Simulation summary

PBE0 gives ordered Ge0.75Sn0.25 (#164) (ε_biax = +0.8% in the (0001) plane) (remark: doubtful: the step to a band edge, which was taken from another method's bands, may not hold here) a theoretical lowest direct bandgap of 0.608 eV.
PET-OMat-S (machine-learned potential) gives In4N3P (#156) a formation enthalpy of 0.08 eV atom⁻¹.
DFT-PBEsol predicts that CsCl-type BeNi (ε_biax = -1.6% in the (001) plane) has a softest optical mode frequency at q = 0 (negative if unstable) of 499.9 1/cm.
DFT-PBE gives Ru5Pt3Ag2 (#65) (uniaxial strain ε = +3% along [100]) an electronic density of states near the Fermi level (within about 0.2 eV) of 1.463 states/eV per atom, a spin polarization P close to the Fermi level of -0.56 %, a largest local spin magnetic moment μ_spin of 0.390 μB, a strain energy Es of 8.910 meV/atom and a stress along the uniaxial loading direction (positive for tension) of 6.352 GPa.